First-principles data

InGa$_2$N$_3$ in #9 by r2SCAN+rVV10 => BTE-calculated LTC along the a axis at 300 K using r2SCAN 66.30 W m⁻¹ K⁻¹, phonon thermal conductivity along b at 300 K from r²SCAN Boltzmann transport calculations 62.37 W m⁻¹ K⁻¹, c-axis lattice thermal conductivity at 300 K from the Boltzmann transport equation with r2SCAN 67.24 W m⁻¹ K⁻¹, κ-weighted median phonon MFP (r2SCAN, BTE, 300 K) 375.5 nm, lattice contribution to the thermal conductivity at 300 K (directional average, single isotope per element, r2SCAN + BTE) 69.00 W m⁻¹ K⁻¹, τ$_{4ph}$⁻¹/τ$_{tot}$⁻¹ for heat-carrying modes (r2SCAN-BTE, T = 300 K) 3.9 %
LiCu3Ti2O6 in C2/m by r2SCAN+U => crystallographic density D$_x$ 4.83 g/cm3, ΔE vs. competing phases -13 meV atom⁻¹
ZnSi$_2$As$_2$ in #141 by r2SCAN+rVV10 => V/N 21.1 Å³ per atom
zinc-blende beryllium polonide in #216 by r2SCAN+rVV10 => crystallographic density D$_x$ 7.24 g/cm3, ΔE vs. competing phases -105 meV atom⁻¹, E$_{coh}$ 3.28 eV atom⁻¹; vs experimental value: density = 7.3 g/cm³ (sphalerite)
YGeSbTe$_4$ in #62 by r2SCAN meta-GGA => enthalpy of formation -0.62 eV atom⁻¹
Cs$_2$Zn$_3$Te$_4$ in #72, temperature: 300 by HSE06 hybrid DFT => κ$_L$,c (300 K, BTE, HSE06) 0.35 W m⁻¹ K⁻¹
TiNbVO$_6$ in #4 by HSE06 hybrid DFT => calculated smallest direct gap 2.34 eV
MgSc$_2$O$_4$ in #227 by r2SCAN meta-GGA => calculated band-gap energy 4.46 eV
ZnGa2SiSb4 in I-4 by r2SCAN+rVV10 => V/N 27.8 Å³ per atom
BiCdI2 in P-3m1 by HSE06 hybrid DFT => calculated smallest direct gap 0.66 eV
Nb$_2$MoBe$_2$C$_4$ in #166 by r2SCAN meta-GGA => magnetic moment 0.00 μ_B/atom
germanium disulfide in #137 by ensemble Monte Carlo (on r2SCAN's valleys corrected by HSE06) => percentage fall in electron velocity from its maximum on doubling the field 17 %, electron peak velocity v$_{peak}$ 1.34 10⁷ cm/s, E-field to attain 90% of max. electron velocity 51 kV/cm, Monte Carlo electron mobility along the field 340 cm²/Vs, average carrier energy for electrons under a 100 kV/cm applied field 0.249 eV, transient electron drift velocity averaged over the initial 50 nm at 100 kV/cm 1.62 10⁷ cm/s